DFT results

| formula | space group | case | theory | result |
|---|---|---|---|---|
| Dy2GeSe | C2/c | (24-1) surface | r2SCAN | surface energy σ 0.76 J/m2 |
| Rb2LiCu5Se6 | P-4m2 | - | r2SCAN | shear modulus of elasticity 10 GPa; E-modulus 27 GPa |